{"compound": "CrPt₃Se₈", "space_group": "C2/m", "method": "SevenNet-l3i5 (machine-learned potential)", "remark": "doubtful: it includes the strain energy of another functional's geometry", "formation enthalpy [eV/atom]": -0.4}
{"compound": "Li₂TiI₆", "space_group": "P3̄1m", "method": "PET-OMAD-S+D3(BJ) (machine-learned potential)", "formation enthalpy [eV/atom]": -1.3}